Cu1 Ni2 Pt2 (Immm)
functional: DFT-r2SCAN
imaginary part of the interband dielectric function at 0.5 eV: 93
imaginary part of the interband dielectric function at 0.75 eV: 79
imaginary part of the interband dielectric function at 1 eV: 63
imaginary part of the interband dielectric function at 1.25 eV: 43
imaginary part of the interband dielectric function at 1.5 eV: 33
imaginary part of the interband dielectric function at 2 eV: 21

Hf1 Pt4 Si2 Y1 (Amm2)
functional: DFT-r2SCAN
imaginary part of the interband dielectric function at 3 eV: 17
imaginary part of the interband dielectric function at 5 eV: 11